compound & system & method & remark & result \\
\hline
a-Ta2O5 functionalized with OH at 4.7 groups/nm² & C atom (in C4H10Al; bonded to 2 H, C and Al; one of 2 alike) of the adsorbed product of the step O-H* + AlEt3 → O-AlEt2* + C2H6, surface concentration Γ = 0.79 nm⁻² & r²SCAN ΔSCF on r²SCAN+rVV10 geometries & not checked against measurements; one small patch, and a learned potential made the glass; the surface is metastable, as it has a lower form; the product may have lower forms & core-level C 1s binding-energy shift (relative to C bonded to 2 H, C and Al in gaseous AlEt3) -1.90 eV; initial-state part of the C 1s shift (relative to C bonded to 2 H, C and Al in gaseous AlEt3) -0.95 eV; final-state (screening) part of the C 1s shift (relative to C bonded to 2 H, C and Al in gaseous AlEt3) -0.95 eV \\
hydroxylated monoclinic HfO2(-111) surface (2.3 terminal OH/nm², 2.3 bridging OH/nm²) & C atom (in C7H11NZr; bonded to 3 H and N; one of 2 alike) of the adsorbed product of the step O-H* + O-Zr(C5H5)(NMe2)2* → (O)2Zr(C5H5)(NMe2)* + HNMe2 (earlier: ZrCp(NMe2)3 binds at O-H and loses NMe2 as HNMe2), surface concentration Γ = 0.76 nm⁻² & r²SCAN ΔSCF on r²SCAN+rVV10 geometries & not checked against measurements; the product may have lower forms & core-level C 1s binding-energy shift (relative to C bonded to 3 H and N in gaseous ZrCp(NMe2)3) -0.47 eV; initial-state part of the C 1s shift (relative to C bonded to 3 H and N in gaseous ZrCp(NMe2)3) 0.56 eV; final-state (screening) part of the C 1s shift (relative to C bonded to 3 H and N in gaseous ZrCp(NMe2)3) -1.03 eV \\
CH3-terminated amorphous SiO2 (4.1 Si-CH3 nm⁻²) & C atom (in a molecule with no bond to the surface; bonded to 2 H, O and C; one of 3 alike) of intact adsorbed (3-aminopropyl)triethoxysilane, surface concentration Γ = 0.69 nm⁻² & HSE06 ΔSCF on r²SCAN+rVV10 geometries & not checked against measurements; one small patch, and a learned potential made the glass & core-level C 1s binding-energy shift (relative to C bonded to 2 H, O and C in gaseous APTES) -0.29 eV \\
a-InGaZnO4 functionalized with OH at 6.9 groups/nm² & C atom (in C7H11NZr; bonded to 3 H and N; one of 2 alike) of the adsorbed product of the step O-H* + O-Zr(C5H5)(NMe2)2* → (O)2Zr(C5H5)(NMe2)* + HNMe2 (earlier: ZrCp(NMe2)3 binds at O-H and loses NMe2 as HNMe2), surface concentration Γ = 0.86 nm⁻² & HSE06 ΔSCF on r²SCAN+rVV10 geometries & not checked against measurements; one small patch, and a learned potential made the glass; the surface is metastable, as it has a lower form; the product may have lower forms & core-level C 1s binding-energy shift (relative to C bonded to 3 H and N in gaseous ZrCp(NMe2)3) 0.11 eV \\